With PBEsol, we obtain for the (11-20) surface of Ca4La [R-3m] (5.7 Å film) a DOS near E<sub>F</sub> (about ±0.2 eV) of 1.517 states/eV per atom.